First-principles data

When Al$_{2}$Ga$_{2}$N$_{2}$AsP in P2, #3 (+0.5% (001) biaxial strain) is calculated with MACE-MPA-0 (machine-learned potential) (remark: doubtful: it relaxed to a cell whose proportions differ from the given one's by over 8%), the strain energy is 0.301 meV/atom and the average in-plane stress (tensile positive) is 0.600 GPa. When aluminium tantalate in C2/c, #15 (+2.25% biaxial strain in (001), no Poisson relaxation) is calculated with SevenNet-0 (machine-learned potential), the strain energy is 12.19 meV/atom and the average in-plane stress (tensile positive) is 8.261 GPa. We ran PET-OMat-S (machine-learned potential) on TiHf$_{2}$SiO$_{8}$ in I$\bar{4}$m2, #119 (uniaxial strain ∥ [110]: -2.4%) and found that its strain energy is 3.002 meV/atom and its uniaxial stress (tension positive) is -3.406 GPa. When cubic BZO in Pm$\bar{3}$m, #221 (+2% (110) biaxial strain) is calculated with MACE-MPA-0+D3(BJ) (machine-learned potential), the strain energy is 10.66 meV/atom and the average in-plane stress (tensile positive) is 5.452 GPa. When ZnSr$_{2}$N$_{2}$ in I4/mmm, #139 (-2% (100) biaxial strain) is calculated with DFT-LDA, the strain energy is 8.641 meV/atom and the average in-plane stress (tensile positive) is -3.921 GPa. When WC-type NbN in P-6m2 (+1% uniaxial strain along [1-100]) is calculated with PET-MAD-S 1.6 (machine-learned potential), the strain energy is 1.449 meV/atom and the uniaxial stress (tension positive) is 4.247 GPa. When Ni$_{5}$Sc in P6/mmm, #191 (uniaxial strain ∥ [0001]: -1.6%) is calculated with PET-OMat-S (machine-learned potential), the strain energy is 2.848 meV/atom and the uniaxial stress (tension positive) is -4.434 GPa. When Co$_{2}$Mn in P$\bar{3}$m1, #164 (uniaxial strain ∥ [1$\bar{1}$00]: -1%) is calculated with MEAM (force field), the strain energy is 0.704 meV/atom and the uniaxial stress (tension positive) is -1.975 GPa. When MoNb$_{2}$HfN$_{4}$ in P2/m, #10 (+3% biaxial strain in (001), no Poisson relaxation) is calculated with MACE-MPA-0 (machine-learned potential), the strain energy is 35.95 meV/atom and the average in-plane stress (tensile positive) is 15.40 GPa. We ran optB88-vdW on Ca2ZnN2 in I4/mmm (+2.4% uniaxial strain along [110]) and found that its strain energy is 3.709 meV/atom and its uniaxial stress (tension positive) is 3.028 GPa. When GaAl2P3 in I-4m2 (+1% biaxial strain in the (100) plane) is calculated with GFN1-xTB (tight binding), the strain energy is 1.899 meV/atom and the average in-plane stress (tensile positive) is 1.387 GPa. When alpha-cristobalite silicon dioxide (uniaxial strain ∥ [001]: +1%) is calculated with non-SCC DFTB (tight binding), the strain energy is 0.159 meV/atom and the uniaxial stress (tension positive) is 0.388 GPa. We ran PET-OMat-S (machine-learned potential) on Ni$_{3}$CoSi$_{8}$ in Pmmm, #47 ([001]–[100] shear strain: +1.12%) and found that its strain energy is 0.183 meV/atom and its stress in shear is 0.343 GPa. We ran PET-MAD-S 1.6+D3(BJ) (machine-learned potential) on GeC$_{7}$ in P$\bar{4}$3m, #215 (-1% (001) biaxial strain) and found that its strain energy is 3.738 meV/atom and its average in-plane stress (tensile positive) is -8.521 GPa. When SnGe$_{3}$Te$_{4}$ in Pm, #6 (-3% (001) biaxial strain) is calculated with rev-vdW-DF2, the strain energy is 13.58 meV/atom and the average in-plane stress (tensile positive) is -2.576 GPa. We ran rev-vdW-DF2 on MoSnS$_{2}$Se$_{2}$ in P$\bar{6}$m2, #187 (+3% (0001) biaxial strain) and found that its strain energy is 21.84 meV/atom and its average in-plane stress (tensile positive) is 5.295 GPa. When NbTa$_{2}$Hf$_{2}$C$_{5}$ in R$\bar{3}$m, #166 (+2% (0001) biaxial strain) is calculated with SevenNet-l3i5 (machine-learned potential), the strain energy is 14.04 meV/atom and the average in-plane stress (tensile positive) is 9.372 GPa. We ran Tersoff (force field) on GeSi5 in C2/m (+1.2% biaxial strain in the (100) plane) and found that its strain energy is 3.221 meV/atom and its average in-plane stress (tensile positive) is 2.064 GPa. When fluorite-type CuAl$_{2}$ in Fm$\bar{3}$m, #225 (-1.5% (001) biaxial strain) is calculated with EAM (force field), the strain energy is 6.682 meV/atom and the average in-plane stress (tensile positive) is -4.644 GPa. We ran rigid-ion Morse (force field) on normal spinel magnesium aluminum oxide (-1.5% biaxial strain in (001), no Poisson relaxation) and found that its strain energy is 6.097 meV/atom and its average in-plane stress (tensile positive) is -7.210 GPa. We ran REBO (force field) on a two-dimensional structure of molybdenum(IV) sulfide (uniaxial strain of +3% parallel to the shortest primitive vector) and found that its strain energy is 11.11 meV/atom and its σ$_{2D}$ (uniaxial, tensile positive) is 4.066 N/m. We ran PET-MAD-S 1.6 (machine-learned potential) on AlCu in P-6m2 (+2% uniaxial strain along [1-100], other dimensions held) and found that its strain energy is 2.574 meV/atom and its uniaxial stress (tension positive) is 3.090 GPa. When Mg3Zn2O5 in R-3m (-3% biaxial strain in the (0001) plane) is calculated with MACE-MPA-0+D3(BJ) (machine-learned potential), the strain energy is 20.07 meV/atom and the average in-plane stress (tensile positive) is -11.56 GPa. When Ga2AlPSb2 in P3m1 (+0.75% biaxial strain in the (0001) plane) is calculated with PET-MAD-S 1.6 (machine-learned potential), the strain energy is 1.122 meV/atom and the average in-plane stress (tensile positive) is 0.887 GPa. When GaInPAs in I2$_{1}$2$_{1}$2$_{1}$, #24 (uniaxial strain ∥ [010]: -1.5%, transverse dimensions constant) is calculated with SevenNet-0 (machine-learned potential), the strain energy is 1.558 meV/atom and the uniaxial stress (tension positive) is -1.349 GPa. When Ga$_{2}$InAlO$_{6}$ in P$\bar{3}$m1, #164 (+0.75% (10$\bar{1}$0) biaxial strain) is calculated with MACE-MPA-0 (machine-learned potential), the strain energy is 0.870 meV/atom and the average in-plane stress (tensile positive) is 1.669 GPa. When SnSi$_{4}$C$_{5}$ in R3m, #160 (uniaxial strain ∥ [11$\bar{2}$0]: -1.5%) is calculated with PET-OMat-S (machine-learned potential), the strain energy is 3.074 meV/atom and the uniaxial stress (tension positive) is -5.733 GPa. When titania-II in Pbcn, #60 (uniaxial strain ∥ [001]: +0.8%) is calculated with GGA-PBE, the strain energy is 0.486 meV/atom and the uniaxial stress (tension positive) is 2.030 GPa. We ran EAM (force field) on Mo$_{7}$Ti in P2/m, #10 ([100]–[010] shear strain: +1.8%) and found that its strain energy is 1.769 meV/atom and its stress in shear is 1.987 GPa. We ran GGA-PBEsol on MgZnO2 in R-3m (+3% uniaxial strain along [11-20], other dimensions held) and found that its strain energy is 7.404 meV/atom and its uniaxial stress (tension positive) is 8.422 GPa. We ran DFT-LDA on Sn$_{3}$Pb$_{4}$Se$_{7}$ in R$\bar{3}$m, #166 (+1% (0001) biaxial strain) and found that its strain energy is 1.246 meV/atom and its average in-plane stress (tensile positive) is 0.768 GPa. We ran GGA-PBE on GaCuI$_{4}$ in I$\bar{4}$, #82 (+2.25% (001) biaxial strain) and found that its strain energy is 0.941 meV/atom and its average in-plane stress (tensile positive) is 0.110 GPa.